* the reaction NH* → H* + N* on Ru(0001): rev-vdW-DF2 (remark: this method missed its lab check) activation barrier from the adsorbed reactant 1.07 eV